r²SCAN+rVV10 predicts that Hg2PuCl8 (space group P-1) has a volume of 27.4 Å³/atom.
r2SCAN gives tetragonal TaV5Mo2 (space group I4/mmm) a volume of 14.5 Å³/atom.
r²SCAN+rVV10 gives orthorhombic ordered LaAs0.2P0.8 (space group Immm) a volume of 28.0 Å³/atom.
r2SCAN gives monoclinic Pt2Ag2Au3 (space group C2/m) a volume of 16.7 Å³/atom.